First-principles data

| formula | symmetry | system | method | remark | result |
|---|---|---|---|---|---|
| VSe | Cmcm | Mo substituting for V, 1 in 16 | PBEsol+DMFT | - | largest persistent d-electron local moment in the paramagnet 2.933 Bohr magnetons; maximum instantaneous local moment of a d shell 3.092 Bohr magnetons |
| Co3Ga2 | P4/mmm | (110) surface, 4.0 Å film | HSE03 | doubtful: the cells may be in different spin or electronic states, so their differences needn't come from the stated change | electronic DOS in a window of about ±0.2 eV centered on the Fermi energy 0.225 states/eV per atom; spin polarisation near the Fermi level 12.33 %; largest local magnetic moment (spin contribution) 2.045 Bohr magnetons |
| CoC₁₄N₂H₁₈O₅ | Pm | P(O) (site 1 of 5), 1 in 5 | LDA | - | total magnetization of the cell 0.000 Bohr magnetons; largest local magnetic moment (spin contribution) 0.025 Bohr magnetons |
| CdHg₃ZnTe₅ | R3m | (11-20) surface, 4.5 Å film | BEEF-vdW | doubtful: it includes the strain energy of another functional's geometry | E_surf 0.13 J m-2 |
| La2PtPd | - | (11-20) film, about 8 Å thick ({110} on the underlying cubic axes) | HSE06 | doubtful: this k-mesh is coarse for a metal | work function 3.20 eV |
| Co₂Pt₂Cu | Imm2 | (010) surface, 3.6 Å film | HSE06 | - | electronic DOS in a window of about ±0.2 eV centered on the Fermi energy 0.322 states/eV per atom; spin polarisation near the Fermi level -22.23 %; largest local magnetic moment (spin contribution) 2.423 Bohr magnetons |
| Nb₁₀AgAu | C2/m | - | vdW-DF2 | doubtful: it includes the strain energy of another functional's geometry | E_mix (ref. Nb₅Ag and Nb₅Au, both Cmmm) -2.139 meV atom⁻¹ |
| Ni₅O₈ | R-3m | - | PBEsol+DMFT | - | largest persistent d-electron local moment in the paramagnet 1.812 Bohr magnetons; maximum instantaneous local moment of a d shell 1.874 Bohr magnetons |
| MoCoSi | F-43m | - | LDA | doubtful: it includes the strain energy of another functional's geometry | heat of formation -0.28 eV/atom |
| Lu₂Sc₄Al₂N | I4/mmm | - | PET-OMAD-S (machine-learned potential) | - | GH 47.07 GPa; VRH Young's modulus 116.9 GPa; max. Γ phonon freq. (computed cell) 462.3 cm^-1; E_mix (ref. Sc₆Al₂N and Lu₆Al₂N, both Fm-3m) 25.48 meV atom⁻¹; Hill-averaged Poisson ratio 0.242; longitudinal sound velocity vl (polycrystalline) 4.984 km s⁻¹ |
| KNa2Sb | - | (110) film, about 8 Å thick, with Ag for the outermost Na | LDA | - | work function 3.79 eV |
| Sc₂InSe | R-3m | Ge(In), 1 in 7 | r²SCAN | - | unit-cell parameter a 3.747 Å; lattice constant c 21.93 Å; average of the 6 shortest interatomic distances from the doping site 2.772 Å; volume change per atom -0.805 % |
| Li₂TlCl₃ | Immm | - | PBEsol | - | heat of formation -1.57 eV/atom |
| BiGaO3 | Pnma | - | r²SCAN | - | V/N 11.7 Å^3/atom |
| GaAlSeS | P3m1 | - | rVV10 | - | electron effective mass m* 0.17 m_0 |
| AgSnCrSe₃ | Cmcm | (010) surface, 21.5 Å film | PBEsol | - | net magnetic moment μ 0.50 μB per atom |
| Hf₂VTa₆C₆ | Immm | - | PBEsol | - | V/N 13.0 Å^3/atom |
| Pt5Ag3 | Cmmm | - | LDA | - | electronic DOS in a window of about ±0.4 eV centered on the Fermi energy 0.859 states/eV per atom |
| Pd₂AgB | R3m | V(Ag)×, 28-atom cell, from the pure elements | PET-OMAD-S (machine-learned potential) | - | E_f 1.18 eV |
| Cu2ZnO4 | I41/amd | Cd substituting for Zn, 1 in 4 | r2SCAN+D3(BJ) | not the ground state | total magnetization of the cell 16 Bohr magnetons; largest local magnetic moment (spin contribution) 1.032 Bohr magnetons |
| IrNi₂ | I4/mmm | (001) surface, 15.4 Å film | r²SCAN | - | electronic DOS in a window of about ±0.2 eV centered on the Fermi energy 1.619 states/eV per atom |
| Co₂Ni₂Cu | - | thin (10-10)-oriented layer, about 8 Å thick (on the ordered crystal's own axes), with Ir for the outermost Ni | HSE06 | - | electronic DOS in a window of about ±0.2 eV centered on the Fermi energy 0.268 states/eV per atom; spin polarisation near the Fermi level -10.39 %; largest local magnetic moment (spin contribution) 2.221 Bohr magnetons |
| Nb₄Pd₅ | I4/mmm | - | PBEsol | - | electronic DOS in a window of about ±0.4 eV centered on the Fermi energy 0.840 states/eV per atom |
| TaSn₂S₄Se₂ | - | Cl(S) (next to 3 Sn) in a sheet, 1 in 12 | WC | - | electronic DOS in a window of about ±0.4 eV centered on the Fermi energy 0.319 states/eV per atom |